Crystal	Space group	System	Functional	Remark	Magnetic moment [μB per atom]
ZnNdAsO	No. 129	(100) surface, film thickness 8.0 Å	GGA-PBEsol	-	0.75
Mg2Sc2MnS6	C2/m	-	HSE	-	0.45
Ir3Co4	I4/mmm	(001) surface, 12.2 Å film	r²SCAN	-	1.62
Cr2Ag2SiS6	No. 12	(010) surface, film thickness 5.1 Å	r²SCAN	not the ground state	0.55